First-principles data

Crystal, Symmetry, Case, Functional, Remark, Result, experiment
ordered Zr₀.₅Ti₀.₅Te₂, P2/m, +1.2% biaxial strain in the (100) plane, LDA, without LO-TO splitting, ω_max(Γ) 249 1/cm, -
Cd₃Ga₂, P3̄m1, on the lattice of Ag3Ga2, r2SCAN, -, calculated E_gap 0.00 eV, -
Li₂PbGeS₄, I4̄2m, -, DD-r2SCANH, -, calculated E_gap 3.39 eV, band gap 2.41 eV (tetragonal)
ScSF, P4/nmm, -, SevenNet-0+D3(BJ) (machine-learned potential), -, mean atomic volume 13.8 A^3/atom, -